DFT results

In2BiSb (P-4m2) | r²SCAN+rVV10 | V/N 36.2 Å^3/atom
C₈H₇KO₂S (P2₁/c) | r²SCAN+rVV10 | Pugh's ratio B/G 2.09 | speed of sound (longitudinal) 3.87 km/s | transverse wave speed cT 2.09 km/s | average elastic wave velocity vm 2.34 km/s | Debye temp. 312 K | minimum lattice contribution to the thermal conductivity 0.90 W/(m·K)
K₃O₈Se₂Tl (P-3m1) | r2SCAN | computed energy band gap 3.94 eV
Ni₂Y₂Zr₃ (C2/m) | r2SCAN | elastic constant C11 113 GPa | elastic constant C12 55.6 GPa | elastic constant C13 61.6 GPa | elastic constant C22 128 GPa | elastic constant C23 59.2 GPa | elastic constant C33 111 GPa
CdCl₆CsTl (P312) | HSE06 | computed energy band gap 3.74 eV
CsF₃ (caesium trifluoride) (R-3m) | HSE06 | computed smallest direct band-gap energy Eg,dir 4.10 eV | computed energy gap including spin-orbit interaction 4.03 eV
Al₃Cu₂Ni (Cmmm) | r2SCAN | DOS at the Fermi level 0.15 per eV per atom
O₈P₂TiV (P1) | r²SCAN+U | shear modulus G 63.2 GPa | elastic modulus 165 GPa | Poisson's coefficient ν 0.31 | crystal density 3.26 g cm⁻³ | bulk modulus of elasticity 140 GPa | elastic anisotropy (universal index) 0.10
C4N4S3 (Pbcn) | r²SCAN+rVV10 shifted to the HSE06 gap | refractive index at 589 nm for light polarized along a 1.88 | refractive index along the b axis at 589 nm 2.68 | refractive index along the c axis at 589 nm 2.31
TaNb2VN (P4/mmm) | r2SCAN | magnitude of the V quadrupole coupling constant 14.4 MHz | frequency of the uppermost V NQR line 3.09 MHz | Vzz(N) -3.65 ×10²¹ V/m² | electric field gradient asymmetry η at the nitrogen nucleus 0.00 | magnitude of the N quadrupole coupling constant 1.81 MHz | frequency of the uppermost N NQR line 1.35 MHz
Al₄AuPt₃Y₂ (P-4m2) | r2SCAN | formation energy -1.09 eV per atom
La2CuGaS5 (Cmc21) | r2SCAN | average Bader volume per La atom 20.4 Å³ | average Bader volume per Cu atom 13.8 Å³ | average Bader volume per Ga atom 12.2 Å³ | average Bader volume per S atom 25.8 Å³